## Ni2Si (space group Pnma, No. 62), suspended 0.64 nm diameter [001]-oriented nanowire, 21-atom Ni14Si7 repeat unit
RPBE on rescaled r2SCAN geometries results
remark: this method missed its lab check on elements' work functions
Φ: 4.52 eV

## Cu(111) (clean surface), reaction EtOH → C2H5O* + H* (by C-H scission; EtOH = ethanol), supercell area of 0.88 nm²
optB88-vdW//r2SCAN+rVV10 results
remark: r2SCAN+rVV10 missed its lab check on barriers
barrier height measured from the adsorbed state: 1.40 eV
transition-state energy relative to the separated reactants: 0.87 eV

## non-polar orthorhombic (Pbcn) HfO2 with Gd on 12.5% of the cation sites, Ti on 6.25% of the cation sites and compensating vacancies on 3.12% of the O sites, stress-free, one quasi-random Hf26Gd4Ti2O62 cell
r2SCAN+rVV10 results
cell volume per cation: 36.97 Å^3

## non-crystalline InGaZnO4, O atom (of a hydroxyl; neighbours Zn at 2.09 Å (which has 5 O), In at 2.18 Å (6 O), Zn at 2.28 Å (4 O); H at 0.972 Å; 0.97 Å from the defect) at interstitial H (charge -1; as a hydroxyl; nearest metals Zn at 2.6 Å, Zn at 2.7 Å, In at 2.7 Å, Ga at 3.1 Å and Ga at 3.3 Å)
HSE06 ΔSCF on r2SCAN geometries results
remark: a learned potential made the glass; metals trap two of the electrons, and in HSE06 such forms are almost never as stable as charge +1; includes a lasting rearrangement of the glass; without the cell's charged background, about 0.2 eV higher per unit of positive charge
E_B(O 1s) − ⟨E_B(O 1s, defect-free film)⟩: 1.54 eV

## TiN (space group Fm-3m, No. 225), O diffusing interstitially
PBEsol + harmonic transition-state theory on rescaled r2SCAN geometries and vibrations results
remark: not checked against measurements; most of the impurity would be trapped at vacancies, so a measured diffusivity would be lower
log₁₀[D(100 °C)/(m² s⁻¹)]: -21.3
log₁₀[D(400 °C)/(m² s⁻¹)]: -14.6
log₁₀[D(800 °C)/(m² s⁻¹)]: -11.4
diffusion E_a (local Arrhenius slope, 400 °C): 1.13 eV
log10 of the diffusion pre-exponential factor D_0 (m²/s) at 400 °C: -6.1

## (100)-oriented Si0.5Ge0.5 in the 2×1 dimer reconstruction with one chemisorbed H at every dimer atom, surface Ge atom (bonded to 2 H and 2 Ge; 0.1 Å above the adsorbate-free surface's top heavy atom) beside reacted H2O2 (split into 2 × OH (on Si)), surface coverage 0.82 nm⁻²
r2SCAN+rVV10 results
remark: one random arrangement of the alloy; other products may be lower
bond distance R(Ge–H): 1.54 Å
germanium–germanium bond length: 2.43 Å

## disordered RuO2 layer on Ru(0001), with 3.8 OH per nm² (a model of ruthenium's native oxide), reaction O-H* + Hf(NMe2)4 → O-Hf(NMe2)3* + HNMe2 (Hf(NMe2)4 = tetrakis(dimethylamido)hafnium) at a full inhibitor layer of (dimethylamino)trimethylsilane (bound by SiMe3(NMe2) + H* → SiC3H9* + C2H7N; 2.5 per nm²), less one molecule per cell,, supercell area of 1.57 nm²
rev-vdW-DF2//r2SCAN+rVV10 results
remark: not checked against measurements; its electronic state is in doubt; one patch of a glass that a learned potential made
adsorbed-product state energy with respect to the isolated reactants: -2.15 eV
overall energy change of reaction from isolated reactants to isolated products: -2.25 eV

## β-phase Si3N4 (0001) surface functionalized with NH2 at 6.0 groups/nm² and NH at 6.0 groups/nm², etch step (*N)2(*NH)Si(OH) + HF(g) → (*N)2(*NH)SiF + H2O(g) (HF replacing OH), in-plane cell area of 1.50 nm²
r2SCAN+rVV10 results
ZPE correction to the activation energy from the adsorbed state: 0.02 eV
ZPE correction to the transition-state energy relative to the separated reactants: 0.10 eV
ZPE correction to E_ads (before reaction): 0.07 eV
vibrational zero-point energy of the separated products relative to that of the separated reactants: 0.00 eV